Simulation summary

pristine monoclinic HfO2(-111), surface Hf atom (bonded to 6 O, and to F of the adsorbate; 1.1 Å below the adsorbate-free surface's top heavy atom) beside intact adsorbed hexafluoroacetylacetone (enol), coverage = 0.76/nm2 | r2SCAN ΔSCF on r2SCAN+rVV10 geometries (remark: its lab check passed, but had no case like this; its calibration, in a metal, may not carry over; at best metastable, as a reacted form is lower; less sure for a transition metal in a compound) | core-level Hf 4f7/2 binding energy (from the vacuum level of the adsorbate-free surface, calibrated to one measured line) 21.72 eV
amorphous SiO2 surface at a coverage of 4.1 OH per nm², Hf atom (in C5H5Hf; bonded to 5 C, and to 3 O of the surface) of the adsorbed product of the step O-H* + (O)2Hf(C5H5)(NMe2)* → (O)3Hf(C5H5)* + HNMe2 (earlier: HfCp(NMe2)3 binds at O-H and loses NMe2 as HNMe2, then the grafted group loses NMe2 as HNMe2 to another O-H), coverage = 0.69/nm2 | HSE06 ΔSCF on r2SCAN+rVV10 geometries (remark: its lab check passed, but had no case like this; one small patch, and a learned potential made the glass; the surface is metastable, as it has a lower form; its calibration, in a metal, may not carry over; the product may have lower forms; less sure for a transition metal in a compound) | core-level Hf 4f7/2 binding energy (from the vacuum level of the adsorbate-free surface, calibrated to one measured line) 22.71 eV